Formula  Space group  Case  Theory  Remark  Result  observed
ZrRhGa  Pnma  -  r²SCAN  -  calculated bandgap 0.00 eV  -
Au7Ag2In2  Immm  -  r²SCAN  -  unit cell dimension a 3.981 angstrom; b 8.200 angstrom; unit-cell edge length c 12.80 angstrom; volumetric mass density 14.50 g/cm^3; avg. NN distance r_NN 2.845 angstrom  -
Mo2FeTe4  P-1  -  r²SCAN  -  enthalpy of formation -0.20 eV atom⁻¹  -
VS3  P-1  under +3% shear between [100] and [010]  rVV10  -  magnetic moment per atom 0.00 μB/atom  -
C14H14N4O4  P-1  +3% isotropic strain within the (001) plane  HSE06+D3(BJ)  -  calculated smallest direct gap 3.118 eV  -
SnGeSi8  Imm2  uniaxial strain ε = +2% along [001]  SCAN+rVV10  -  volume 21.6 Å³/atom  -
CaMgNiGa2  P4/mmm  at 6 GPa  r²SCAN  -  volumetric change -7.524 %  -
Al8PAs5Sb2  R3m  +1% isotropic strain within the (11-20) plane  r²SCANh  -  calculated smallest direct gap 1.515 eV  -
Ti4N3  R-3m  -  r²SCAN  -  density of states within about 0.2 eV of the Fermi energy 0.493 states/eV per atom  -
GaAs  P63/mmc  keeping the AlAs lattice  r²SCAN  -  bulk modulus B 104 GPa  unstrained GaAs (zincblende, F-43m): bulk modulus 75.4 GPa
CsNa2P  Fm-3m  -  OFR2  -  conduction-band effective mass 0.34 m_0  -
CuSnPAs  I212121  -  r²SCAN  doubtful: it includes the strain energy of another functional's geometry  enthalpy of formation -0.04 eV atom⁻¹  -